Calculated properties

Heusler ScNi$_2$Sn (Fm-3m, cubic)
functional: r²SCAN
slope of ω(P) for the highest-energy phonon: 3.1 cm-1/GPa
Grüneisen parameter of the highest-frequency mode: 1.79
minimum of −∂ln ω$_i$/∂ln V over modes with ω$_i$ ≥ 50 cm-1: 1.79
B: 141 GPa

AlB2-type BaGa2 (P6/mmm)
functional: r²SCAN
slope of ω(P) for the highest-energy phonon: 5.1 cm-1/GPa
Grüneisen parameter of the highest-frequency mode: 1.08
minimum of −∂ln ω$_i$/∂ln V over modes with ω$_i$ ≥ 50 cm-1: 0.9
B: 41 GPa